Calculated properties

CoSi₂ (Fm-3m), dissolved Cr, chemical-potential range limited by precipitation of the pure elements or by vacancies forming spontaneously, without other compounds as competing phases | optB86b-vdW on r2SCAN geometries (remark: the same calculation in r2SCAN missed its lab check; this route is in doubt) | equilibrium activation energy Q for diffusion via Co vacancies in the Co-rich limit, measured from its lowest-energy site 6.22 eV | activation energy for Co-vacancy-mediated diffusion at equilibrium under Si-rich conditions, referenced to the most stable site 3.54 eV